DFT results

Compound  Space group  Case  Theory  Surface energy [J/m2]
(2-1-16) AlAu6Mg8 surface  R-3  -  r²SCAN  0.99
(100) TiBa3O5 surface  I4/mcm  -  r²SCAN  0.68
(010) Ti2Ba3O7 surface  Fmm2  -  r²SCAN  0.42
(01-12) Nd2Pr3N4 surface  P-3m1  -  r²SCAN  0.92
SrPd5  P6/mmm  (0001) surface  r2SCAN+rVV10  1.72
(10-11) Bi2Mn2Ba2O surface  P6_3/mmc  -  r²SCAN  0.70
(0001) V2MnBaLi2O8 surface  P-3  -  r2SCAN+U  0.72
(10-2) Hg2AcO surface  P2_1/m  -  r²SCAN  0.61